First-principles data

Task: estimate the MACE-MPA-0 (machine-learned potential) result for AlBiO6Pb2 [Fm-3m].
Answer: frequency of the lowest Γ-point optical mode (negative values denote imaginary frequencies) -150.7 1/cm